Relaxed structures from a DFT study of one O2 molecule on free-standing monolayer h-BN with a triangular 16-atom hole (ten B and six N) whose 12 rim atoms are replaced by O; the relaxed defect's two sides differ

They can include metastable forms, forms that only their symmetry keeps from distorting, and reference structures, such as a clean host or a free molecule. Many lattices were held, and may come from another functional. Learned potentials proposed many of the starting structures, and made any amorphous part.

A sheet (54 B, 46 N and 14 O atoms, net moment 2 μB), relaxed in r2SCAN+rVV10:
114
Lattice="19.9864 0 0 -9.9932 17.3087 0 0 0 14" pbc="T T F"
O 11.354 12.338 5.739
B 7.49 0.032 5.831
B 12.488 0.032 5.845
O 5.022 1.371 5.751
O 14.956 1.371 5.764
N 7.472 1.474 5.787
N 9.989 1.487 5.804
N 12.506 1.474 5.797
B 6.182 2.14 5.764
B 13.796 2.14 5.774
B 8.727 2.201 5.783
B 11.251 2.201 5.787
N 6.155 3.602 5.762
N 8.718 3.645 5.761
N 11.26 3.645 5.764
N 13.822 3.602 5.768
O -1.229 3.735 5.779
O 1.22 3.735 5.778
O 3.657 3.736 5.765
O 16.321 3.736 5.769
B 7.439 4.343 5.764
B 12.539 4.343 5.768
B -2.454 4.396 5.8
B -0.004 4.393 5.812
B 2.445 4.396 5.8
B 4.903 4.356 5.778
B 9.989 4.366 5.76
B 15.075 4.356 5.781
N 4.971 5.806 5.812
N 7.474 5.8 5.773
N 9.989 5.815 5.759
N 12.504 5.8 5.775
N 15.007 5.806 5.811
B 6.229 6.529 5.803
B 8.734 6.539 5.767
B 11.244 6.54 5.766
B 13.749 6.53 5.803
N 6.242 7.979 5.827
N 8.745 8 5.771
N 11.234 8.001 5.768
N 13.737 7.979 5.823
B 7.491 8.714 5.801
B 12.488 8.715 5.796
B 9.989 8.759 5.764
N 7.489 10.165 5.806
N 9.989 10.241 5.757
N 12.49 10.165 5.799
B -6.239 10.871 5.85
B 8.71 10.949 5.77
B 11.269 10.95 5.763
O 8.624 12.339 5.752
B -7.455 13.057 5.785
B 7.447 13.057 5.79
O -7.417 14.45 5.767
O 7.406 14.449 5.764
B -6.234 15.181 5.797
B 6.224 15.18 5.804
O -6.192 16.57 5.762
N -3.744 16.606 5.834
O 6.183 16.57 5.772
B -5.006 17.3 5.781
B 4.998 17.301 5.797
B 9.989 0.044 5.853
N -2.484 5.836 5.858
N -0.004 5.835 5.882
N 2.475 5.836 5.861
B -3.74 6.543 5.857
B 3.732 6.543 5.86
B -1.246 6.559 5.901
B 1.237 6.559 5.904
N -3.75 7.983 5.901
N 3.741 7.983 5.905
B -5 8.701 5.874
B -2.502 8.706 5.948
B 4.992 8.7 5.879
N -4.997 10.143 5.895
N 4.988 10.142 5.902
B -3.747 10.862 5.943
B 3.738 10.861 5.949
B 6.231 10.87 5.856
N -6.223 12.312 5.852
N -3.738 12.301 5.945
N 6.214 12.312 5.857
B -4.978 13.022 5.891
B 4.969 13.022 5.9
N -4.984 14.459 5.865
N -2.491 14.46 5.936
N 2.482 14.459 5.948
N 4.975 14.459 5.878
B -3.736 15.172 5.881
B -1.249 15.187 5.927
B 1.24 15.187 5.934
B 3.727 15.172 5.897
N -1.251 16.629 5.874
N 1.243 16.629 5.882
N 3.735 16.606 5.855
N -1.251 7.994 5.956
N 1.242 7.994 5.959
B -0.005 8.712 5.982
B 2.494 8.705 5.952
N -2.5 10.144 5.976
N -0.005 10.148 6.014
N 2.492 10.144 5.98
B -1.252 10.865 6.005
B 1.243 10.864 6.007
N -1.249 12.303 6.005
N 1.24 12.303 6.009
N 3.729 12.3 5.954
B -2.492 13.021 5.967
B -0.005 13.025 5.998
B 2.483 13.021 5.975
N -0.005 14.466 5.962
O 9.854 14.69 7.774
O 10.297 13.657 8.261

A sheet (54 B, 46 N and 14 O atoms, net moment 2 μB), relaxed in r2SCAN+rVV10:
114
Lattice="19.9864 0 0 -9.9932 17.3087 0 0 0 14" pbc="T T F"
O 5.028 1.33 6.858
O 14.963 1.33 6.86
N 7.479 1.433 6.895
N 9.995 1.447 6.909
N 12.512 1.433 6.895
B 6.189 2.099 6.869
B 13.802 2.099 6.869
B 8.734 2.16 6.889
B 11.257 2.16 6.889
N 6.162 3.561 6.86
N 8.725 3.604 6.865
N 11.266 3.604 6.864
N 13.829 3.561 6.858
O -1.222 3.692 6.862
O 1.227 3.691 6.864
O 3.664 3.694 6.857
O 16.327 3.694 6.854
B 4.909 4.315 6.867
B 7.446 4.302 6.862
B 9.996 4.325 6.86
B 12.545 4.302 6.86
B 15.082 4.315 6.864
B -2.447 4.353 6.88
B 0.002 4.35 6.891
B 2.452 4.353 6.882
N -2.477 5.794 6.928
N 0.002 5.793 6.948
N 2.481 5.794 6.93
N 4.978 5.765 6.89
N 7.481 5.759 6.863
N 9.996 5.774 6.853
N 12.51 5.759 6.86
N 15.013 5.765 6.887
B -3.733 6.501 6.925
B 3.738 6.501 6.928
B 6.235 6.488 6.885
B 8.741 6.498 6.859
B 11.25 6.498 6.857
B 13.756 6.488 6.881
N 6.248 7.938 6.903
N 13.743 7.938 6.899
N 8.751 7.959 6.862
N 11.24 7.959 6.86
B -4.993 8.659 6.941
B 4.998 8.659 6.944
B 7.497 8.674 6.885
B 9.995 8.718 6.859
B 12.494 8.673 6.881
N 7.495 10.124 6.892
N 12.496 10.124 6.887
N 9.995 10.2 6.857
B -6.232 10.829 6.927
B 6.237 10.829 6.931
B 8.716 10.908 6.868
B 11.275 10.908 6.864
N -6.216 12.271 6.93
N 6.221 12.272 6.934
O 8.631 12.298 6.86
O 11.36 12.297 6.853
B -7.449 13.017 6.881
B 7.454 13.017 6.887
O -7.409 14.409 6.862
O 7.414 14.41 6.87
B -6.227 15.14 6.892
B 6.231 15.14 6.897
O -6.186 16.53 6.865
O 6.19 16.53 6.87
N -3.737 16.565 6.936
N 3.742 16.565 6.937
B -5 17.26 6.885
B -2.497 17.3 6.935
B 2.501 17.3 6.935
B 5.004 17.26 6.888
B 9.996 0.003 6.952
B -1.239 6.518 6.964
B 1.244 6.518 6.965
N -3.743 7.941 6.96
N 3.747 7.941 6.963
N -1.244 7.952 7.007
N 1.249 7.952 7.008
B -2.495 8.664 7.002
B 0.002 8.671 7.028
B 2.5 8.664 7.003
N -4.99 10.101 6.962
N -2.493 10.103 7.029
N 2.498 10.102 7.03
N 4.994 10.101 6.965
B -3.74 10.82 7.004
B 3.744 10.82 7.005
N -3.731 12.26 7.011
N 3.735 12.26 7.012
B -4.971 12.981 6.967
B -2.486 12.98 7.033
B 2.49 12.98 7.032
B 4.975 12.981 6.969
N -4.977 14.419 6.953
N -2.485 14.418 7.016
N 0.002 14.425 7.037
N 2.489 14.418 7.015
N 4.982 14.418 6.954
B -3.729 15.132 6.971
B -1.242 15.146 7.012
B 1.247 15.146 7.011
B 3.734 15.132 6.971
N -1.245 16.588 6.973
N 1.249 16.588 6.972
O 19.651 0.425 7.146
N 0.002 10.107 7.057
B -1.245 10.823 7.053
B 1.25 10.823 7.053
N -1.242 12.262 7.06
N 1.246 12.262 7.059
B 0.002 12.984 7.057
O 10.277 16.679 7.147
